Compound, Space group, System, Theory, Remark, Result
TiNi2CuAl2 (010), Amm2, 6.3 Å thick, HISS, -, calculated VBM–CBM gap 0.0 eV
SmTl9Te6, I4/m, "Sb_Te (10-fold site), 16.7% Sb doping", HSE12s, -, D(E) averaged from about 0.4 eV below to about 0.4 eV above E_F 0.419 states/eV per atom; spin polarization near E_F 17.56 %; net spin magnetization integrated over the cell 5.461 Bohr magnetons; maximum local spin moment 5.941 Bohr magnetons
Ag2CuSnSe4, I-4, -, MACE-MPA-0 (machine-learned potential), -, formation energy -0.2 eV/atom
ordered TiPdNiIn0.5Al0.5, P-4m2, "Li_Pd, 1 of 8 replaced", DFT-PBEsol, -, substitution energy 1.0 eV
Mo4Al3, I4/mmm, "neutral V_Mo (next to 5 Al and 9 Mo), 35-site supercell", DFT (r2SCAN), -, mean radial shift ⟨Δr⟩ of the defect's first neighbours (negative if inward) -0.031 Å; largest displacement magnitude among host-lattice atoms 0.140 Å
Ru2CoNi2Al3 (11-20), R3m, 10.2 Å thick, BLYP, -, calculated VBM–CBM gap 0.0 eV
Sr2Ga2Al (010), C2/m, 9.2 Å thick, DFT-PBEsol, -, surface energy σ 0.8 J m⁻²
Sr4SbAsBr2, I-4m2, -, hybrid DFT (HSE06), -, K_0 26 GPa
tantalum tetratelluride (TaTe4), C2/c, "In_Ta, 1 of 6 replaced", MS-PBEl, doubtful: it includes the strain energy of another functional's geometry, substitution energy 1.7 eV
SrMnSb2 (100), P4/nmm, 6.5 Å thick, BLYP, not the ground state; doubtful: it includes the strain energy of another functional's geometry, surface energy σ 0.5 J m⁻²
barium zincate (BaZnO2), Pna21, "(110) surface, 9.6 Å thick", r²SCAN+D3(BJ), -, surface energy σ 0.8 J m⁻²
CaIr2GaSi, -, "(100) film, about 8 Å thick (on the ordered crystal's own axes), with Eu for the outermost Ca", DFT-PBEsol, -, magnetization M 0.7 Bohr magnetons per atom
Y3Ru2Zn (101), P4/mmm, 12.9 Å thick, HISS, -, calculated VBM–CBM gap 0.0 eV
BaPb2C2O6F2, R-3m, "atomically thin sheet, number of layers: 3", DFT-PBEsol, -, calculated VBM–CBM gap 3.9 eV
WIr2Al, P4/mmm, -, hybrid DFT (HSE06), doubtful: it includes the strain energy of another functional's geometry, formation energy -0.7 eV/atom
rhombohedral BaTiO3, R3m, "Ge substituting for O, 1 in 21", hybrid DFT (HSE06), -, lattice constant a 5.828 Å; c 7.156 Å; ⟨d⟩ from the doped site to its 2 NNs 2.448 Å; relative change in volume per atom 7.197 %
RbLiRuF6 (11-20), P312, 5.3 Å thick, DFT-PBEsol, doubtful, valence band maximum below the vacuum level 6.6 eV
V3Mo2Rh (110), P4/mmm, 4.3 Å thick, HSE12, doubtful, WF 4.5 eV
Sr5N2SeS, Cm, -, DFT (LDA), -, cell volume per atom 24 Å³ per atom
ringwoodite (magnesium orthosilicate), -, "Zn_Si, 1 of 8 replaced", DFT (r2SCAN), -, lattice constant a 8.112 Å; ⟨d⟩ from the doped site to its 4 NNs 1.900 Å; relative change in volume per atom 1.887 %
In4Ga3PAs6, P1, "neutral As_Ga (site 2 of 3), 28-atom supercell, referenced to the pure elements", r²SCAN+D4, doubtful: it includes the strain energy of another functional's geometry, formation energy E_f 2.3 eV
SrMg2Bi2, P-1, "Y substituting for Sr, 1 in 5", r²SCAN+SOC, doubtful: it includes the strain energy of another functional's geometry, substitution energy 1.8 eV
ordered Cd0.5Hg0.5S0.25Se0.75, P3m1, "Te_S, 1 of 4 replaced", DFT (r2SCAN), -, lattice constant a 4.340 Å; c 14.16 Å; ⟨d⟩ from the doped site to its 4 NNs 2.796 Å; relative change in volume per atom 1.965 %
TiRh2Al (100), I4/mmm, 8.2 Å thick, HISS, doubtful: it includes the strain energy of another functional's geometry, surface energy σ 2.6 J m⁻²
CdZnO2, P2, "In substituting for Cd (site 2 of 2), 1 in 6", hybrid DFT (HSE06), doubtful: it includes the strain energy of another functional's geometry, substitution energy -0.5 eV
Ni4Zn (101), I4/m, 8.9 Å thick, DFT-PBEsol, -, surface energy σ 2.6 J m⁻²
PbReF6, R-3, -, DD-r²SCANH, -, calculated widest band gap in the vicinity of the Fermi level 6.145 eV; calculated occupied-unoccupied gap 6.145 eV; maximum local spin moment 1.861 Bohr magnetons
InAl2P2As, P63mc, "Ge_As, 1 of 8 replaced", DFT-PBEsol, "doubtful: the moment doesn't fit the electron count, so bands are partly filled on this k-mesh", net spin magnetization integrated over the cell 0.556 Bohr magnetons; maximum local spin moment 0.106 Bohr magnetons
ordered Cr2In0.5Al0.5C (11-20), P-6m2, 7.2 Å thick, MACE-MPA-0 (machine-learned potential), -, surface energy σ 2.0 J m⁻²
Na2ZnO2, P21/c, "K_Na (site 1 of 2), 1 of 16 replaced", DD-RSH-CAM, -, calculated widest band gap in the vicinity of the Fermi level 5.006 eV; calculated occupied-unoccupied gap 5.006 eV
Ba2CaMg3, P4/mmm, -, DFT-PBEsol, -, D(E) averaged from about 0.4 eV below to about 0.4 eV above E_F 0.926 states/eV per atom
Ti3Mn2, P4/mmm, "Re substituting for Mn (site 1 of 2), 1 in 16", MACE-MPA-0 (machine-learned potential), -, substitution energy 0.1 eV